## monoclinic MgGa$_4$O$_7$ (C2/c, No. 15)
DFT (r2SCAN) results
constant-volume specific heat (Cv, 298 K): 0.526 kJ/(kg K)

## cubic HfNH (F$\bar{4}$3m, No. 216)
DFT (r2SCAN) results
constant-volume specific heat (Cv, 298 K): 0.218 kJ/(kg K)

## BaCu(PO4)F (P212121)
DFT (r2SCAN) results
constant-volume specific heat (Cv, 298 K): 0.464 kJ/(kg K)

## CaPd(BO3)2 (R-3)
DFT (r2SCAN) results
constant-volume specific heat (Cv, 298 K): 0.586 kJ/(kg K)

## monoclinic CsNa$_2$Cl$_3$·2H$_2$O (C2/c, No. 15)
DFT (r2SCAN) results
constant-volume specific heat (Cv, 298 K): 0.675 kJ/(kg K)

## szmikite (MnSO$_4$·H$_2$O)
r2SCAN+U results
constant-volume specific heat (Cv, 298 K): 0.768 kJ/(kg K)

## MgTi4(PO4)6 (R-3)
DFT (r2SCAN) results
constant-volume specific heat (Cv, 298 K): 0.710 kJ/(kg K)

## rhombohedral BiInS$_2$ (R3m, No. 160)
r2SCAN+rVV10 results
constant-volume specific heat (Cv, 298 K): 0.248 kJ/(kg K)